DFT results

| Crystal | System | Functional | Remark | O 1s binding energy shift in the initial-state approximation, relative to the O mean in the pristine film [eV] | Initial-state O 1s core-level shift (CLS) from the same atom's binding energy in the pristine structure [eV] |
|---|---|---|---|---|---|
| amorphous InGaZnO4 of low density (5.53 g/cm³) | O atom (bonded to 2 Ga and 1 Zn; 3.73 Å from the defect) at interstitial H (charge -1; as a hydroxyl; nearest metals Ga at 2.2 Å, Zn at 2.4 Å, In at 2.7 Å, Ga at 2.8 Å and Zn at 2.9 Å) | r²SCAN | not checked against measurements; a learned potential made the glass; metals trap two of the electrons, and in HSE06 such forms are almost never as stable as charge +1; includes a lasting rearrangement of the glass; without the cell's charged background, about 0.2 eV higher per unit of positive charge; with the core hole its sign may differ | 0.18 | -0.17 |